Simulation summary

chalcopyrite lithium thioindate in No. 122
functional: DFT-PBEsol
me*: 0.29 mₑ

BGaN2 in No. 189
functional: r2SCAN+rVV10
me*: 0.40 mₑ

Bi4HgSnTe8, two-dimensional crystal
functional: DFT-PBEsol
remark: doubtful: the gap is so narrow that the bands may be inverted
me*: 0.10 mₑ

HfS8Sn3, two-dimensional crystal
functional: rSCAN
me*: 0.34 mₑ